Within r2SCAN meta-GGA, CdMn3SeS3 (space group P3m1) is found to have a largest local moment of 4.21 μ_B, a μ0M of 0.00 T and an E(lowest non-FM order) − E(FM) of -134 meV per magnetic atom.
Within r2SCAN+U, MgFeV2O7 (space group Cc) is found to have a largest local moment of 3.34 μ_B, a μ0M of 0.00 T and an E(lowest non-FM order) − E(FM) of -2 meV per magnetic atom.
Within SCAN, LiRuO2 (space group Fd-3m) is found to have a largest local moment of 0.70 μ_B, a μ0M of 0.32 T, an absolute spin polarisation at the Fermi level of 100 % and an E(lowest non-FM order) − E(FM) of 30 meV per magnetic atom.
Measurements on Fe2TiAl (phase not stated) find a saturation moment per atom of 0.0275 μB (4.2 K). Within r2SCAN meta-GGA, Fe2TiAl (space group Fm-3m) is found to have a largest local moment of 0.79 μ_B, a μ0M of 0.23 T, an absolute spin polarisation at the Fermi level of 93 % and an E(lowest non-FM order) − E(FM) of 26.3 meV per magnetic atom.
Pb4Bi3Fe2Cr3O16 (space group C2) was studied in r2SCAN+U, where its largest local moment equals 3.71 μ_B, its μ0M equals 0.00 T and its E(lowest non-FM order) − E(FM) equals -36 meV per magnetic atom.
maricite-type NaNiPO4 was studied in r2SCAN+U, where its largest local moment equals 1.72 μ_B, its μ0M equals 0.00 T and its E(lowest non-FM order) − E(FM) equals -5 meV per magnetic atom.
Within r2SCAN+U, NaCr(SeO3)2 (space group P3) is found to have a largest local moment of 2.44 μ_B, a μ0M of 0.00 T and an E(lowest non-FM order) − E(FM) of -3.7 meV per magnetic atom.
LiCuMn5Te8 (space group P3m1) was studied in r2SCAN meta-GGA (remark: the magnetic order is undecided), where its largest local moment equals 4.35 μ_B, its μ0M equals 0.63 T, its absolute spin polarisation at the Fermi level equals 97 % and its E(lowest non-FM order) − E(FM) equals 0.0 meV per magnetic atom.